FePd3 in R-3m, (11-20) surface, 8.2 Å film by r2SCAN+rVV10 -> work function 4.61 eV